Q: What does r2SCAN meta-GGA give for CeZnCuO4 [I4mm]?
A: The density of states within about 0.2 eV of the Fermi level is 0.130 states/eV per atom.

Q: What does r²SCAN+D3(BJ) give for rock-salt SiC?
A: The density of states within about 0.2 eV of the Fermi level is 0.118 states/eV per atom.